Calculations on the (11-20) surface of GaAl3AsSb3 (P3m1) (8.5 Å film) with PBEsol yield an ionization energy of 5.1 eV.
Calculations on the (010) surface of BaAu2VSe4 (I222) (7.8 Å film) with BEEF-vdW yield an ionization energy of 5.1 eV.